First-principles data

Compound & Symmetry & System & Theory & Result \\
\hline
triclinic YPTeSe$_3$ & P$\bar{1}$ & - & r2SCAN+rVV10 & overall nucleus-to-nucleus thickness of the 2D sheet 5.62 Å; bulk interlayer spacing 7.10 Å; shortest interatomic distance between layers 3.68 Å \\
monoclinic BiInS$_3$ & P2$_1$/m & $\mathrm{Mg_{In}}$, defect formation energy minimized over growth conditions & r2SCAN+rVV10 with HSE06 band edges & formation energy (E$_F$ = E$_g$/2) 0.38 eV \\